Calculated properties

monoclinic Br₄F₂OsRb₂ (C2/m, no. 12), S incorporated on the F sublattice (SF), 1 in every 8 substituted / DFT-PBEsol / substitution energy 2.80 eV
trigonal ordered Sr₀.₂₅Ca₀.₇₅Cu (P3m1, no. 156) / DFT (r2SCAN) / lattice constant a 4.188 Å / lattice constant c 14.53 Å / density 3.477 g/cm³ / mean distance to the nearest neighbour 2.743 Å / shortest distance between two atoms 2.418 Å
tetragonal B₂GeMg₂Rh₅ (P4/mbm, no. 127), Al incorporated on the Ge sublattice (AlGe), 1 in every 4 substituted / optB88-vdW (remark: doubtful: it includes the strain energy of another functional's geometry) / substitution energy -1.04 eV
tetragonal MnO₈SnSr₄ (P4/mmm, no. 123), Se incorporated on the O sublattice (SeO) (next to 1 Sn), 1 in every 16 substituted / DFT-PBEsol (remark: not the ground state) / density of states within about 0.4 eV of the Fermi level 0.212 states/eV per atom / spin polarisation near the Fermi level 79.49 % / net spin moment of the cell 6 μB / largest spin moment on one atom 2.467 μB